{"formula": "Au2AgZn", "sg": "P4/mmm", "case": "at 16 GPa", "xc": "HSE06", "V/N [A^3/atom]": 15.1}
{"formula": "TiIrPtNi", "sg": "Pmmm, orthorhombic", "xc": "LDA", "V/N [A^3/atom]": 13.2}
{"formula": "Zn₄InGaO₇", "sg": "P6₃/mmc, hexagonal", "case": "+2.4% (0001) biaxial strain, out-of-plane dimension fixed", "xc": "r²SCAN", "static ε_r": 11.2}
{"formula": "PdPbBr₆", "sg": "R3̄m, rhombohedral", "xc": "SevenNet-l3i5 (machine-learned potential)", "elastic tensor component C44 [GPa]": 7.17, "VRH Poisson's ratio": 0.340, "isotropic aggregate V_P [km s⁻¹]": 2.090, "transverse wave speed c_T in a polycrystalline solid [km s⁻¹]": 1.030, "Debye temperature derived from elastic moduli [K]": 104.4}